Calculated properties

MACE-MPA-0 (machine-learned potential) gives the (10-10) face of hexagonal Ca₂RhZn₃ (#194) (film 9.2 angstroms in thickness) a surface formation energy of 0.69 J m-2.
GGA-PBEsol predicts that the Pd_Si defect in Mn5Si3-type Y₅Si₃ (1-in-12 replacement) has a substitution energy of 0.70 eV.
MACE-MPA-0+D3(BJ) (machine-learned potential) predicts that the P_S defect (next to 3 Ca and 3 Sb) in rhombohedral Ca₃Sb₂S₄Te₂ (#166) (1-in-16 replacement) has a substitution energy of 1.75 eV.
r²SCAN gives Sb substituting for Si (site 3 of 6) in PtSi3P2 (P1) (1 in 24) a substitution energy of 1.94 eV.
r²SCAN predicts that Ga substituting for Al in NbRu3Al2 (P4/mmm) (1 in 8) has an a-axis lattice constant of 3.076 angstrom, a lattice parameter c of 9.011 angstrom, an average of the 14 shortest interatomic distances from the doping site of 2.807 angstrom and an atomic volume change ΔΩ/Ω0 of 0.095 %.
r²SCAN gives the Zn_Nb defect in Cr3Si-type Nb₃Pt (1-in-24 replacement) an a-axis lattice constant of 5.161 angstrom, an average of the 14 shortest interatomic distances from the doping site of 2.988 angstrom and an atomic volume change ΔΩ/Ω0 of -0.604 %.
GGA-PBEsol gives the Hᵢ⁰ defect in hexagonal LaCoNi (#187) (24-atom host supercell) a density of electronic states g(E) within roughly 0.4 eV on either side of the Fermi level of 1.195 states/eV per atom.
r2SCAN+SOC gives the (11-20) surface of Hf4C2AsSe (P-6m2) (8.5 Å film) a workfunction of 3.76 eV.
HSE06 predicts that Mn substituting for Ni (4-fold site) in CaLa2Ni4Ga2 (C2/m) (1 in 12) has a density of electronic states g(E) within roughly 0.4 eV on either side of the Fermi level of 0.460 states/eV per atom, a spin polarisation in the vicinity of the Fermi level of -1.76 %, a total magnetic moment per cell of 4.008 μB and a largest atomic spin magnetic moment of 4.275 μB.
optPBE-vdW gives the (110) face of monoclinic Nb₄Ru₅Co (#12) (film 11.9 angstroms in thickness) (remark: doubtful: it includes the strain energy of another functional's geometry) a surface formation energy of 2.68 J m-2.
r²SCAN predicts that the V_Pd⁰ defect (5-fold site) in tetragonal LaPd₂GaGe (#129) (30-atom host supercell) has an average outward movement of the atoms coordinating the defect site of -0.160 angstrom and a largest atomic shift in the host crystal of 0.229 angstrom.
GGA-PBEsol predicts that the Au_Y⁰ defect in monoclinic YAu₆Al (#12) (32-atom cell, μi = μi(pure element)) has a formation energy of 3.03 eV.
HSE06 gives a freestanding sheet of orthorhombic TaWSe₄ (#51) (1-layer-thick film) a workfunction of 5.49 eV.
HSE06 predicts that cubic TiIrZn₂ (#216) has a density of electronic states g(E) within roughly 0.2 eV on either side of the Fermi level of 0.587 states/eV per atom and a mean Fermi speed of 4.267 10⁵ m/s.
TM gives a freestanding sheet of rhombohedral Pt₃PdSe₈ (#166) (2L) a computed VBM–CBM gap of 0.35 eV.
GGA-PBEsol gives the Mo_Co defect in B20 cobalt monosilicide (#198) (1-in-16 replacement) a substitution energy of 2.01 eV.
GGA-PBEsol gives orthorhombic Cu₂SiSe₃ (#36) an enthalpy of formation of -0.27 eV/atom.
vdW-DF2 predicts that the Csᵢ⁰ defect in cubic cesium hexachloroselenate (#225) (36-atom host supercell) (remark: doubtful) has a total magnetic moment per cell of 0.000 μB and a largest atomic spin magnetic moment of 0.000 μB.
r²SCAN gives tetragonal CsPdC₂N₂Br (#139) a volume of 25.0 A^3/atom.
PET-OMAD-S (machine-learned potential) gives the B_C defect in rhombohedral Ti₂GaC (#160) (1-in-7 replacement) a substitution energy of 1.52 eV.
GGA-PBEsol predicts that monoclinic ZrTi₄Ir (#12) has a density of electronic states g(E) within roughly 0.2 eV on either side of the Fermi level of 1.226 states/eV per atom, an arithmetic mean of the Voigt and Reuss shear moduli of 62.29 GPa, an E_VRH of 162.4 GPa, a VRH Poisson's ratio of 0.303, a vL (polycrystal) of 5.292 km s⁻¹ and a vt (polycrystal) of 2.811 km s⁻¹.
GW (G0W0@HSE06) predicts that the Te_Br defect in tetragonal ordered YOBr₀.₅I₀.₅ (#99) (1-in-4 replacement) has a computed widest gap in the density of states around EF of 2.713 eV and a computed energy gap between occupied and unoccupied states of 1.725 eV.
LDA predicts that a vanadium substitutional on Mo in trigonal W₂TiMoS₈ (#156) (1-in-4 replacement) has a density of electronic states g(E) within roughly 0.4 eV on either side of the Fermi level of 0.206 states/eV per atom.
MEAM (force field) gives the (110) surface of Mn3Fe3Ni4 (P4/mmm) (3.5 Å film) a surface formation energy of 1.91 J m-2.